HfNb<sub>2</sub>C<sub>2</sub> (Immm, #71) / DFT (PBEsol) / resistivity at 300 K 15.8 μΩ cm
AlNiCu2 (Pmm2) / DFT (r2SCAN) / resistivity at 300 K 5.7 μΩ cm
Ta<sub>2</sub>ZrN<sub>3</sub> (Ima2, #46), lattice parameters set to Ta<sub>2</sub>NbN<sub>3</sub> values / DFT (PBEsol) / resistivity at 300 K 27.2 μΩ cm
VWIrPt (Pmmm, #47) / DFT (r2SCAN) / resistivity at 300 K 11.5 μΩ cm
LaCu<sub>2</sub>Ag<sub>3</sub> (P6/mmm, #191), lattice parameters set to LaPt<sub>2</sub>Ag<sub>3</sub> values / DFT (PBEsol) / resistivity at 300 K 24.9 μΩ cm
Ti<sub>4</sub>C<sub>2</sub>SbTe (P-6m2, #187) / DFT (r2SCAN) / resistivity at 300 K 34.0 μΩ cm
SrZr<sub>2</sub>Pt<sub>2</sub> (I4/mmm, #139) / DFT (r2SCAN) / resistivity at 300 K 21.5 μΩ cm
Mg<sub>3</sub>Rh<sub>2</sub>Au (Cmmm, #65) / DFT (PBEsol) / resistivity at 300 K 5.0 μΩ cm